Computed values

When AgH$_4$AsO$_4$ in P2/m is calculated with PBE+D3(BJ), the m$_h$* (harmonic average over directions) is 1.394 m₀.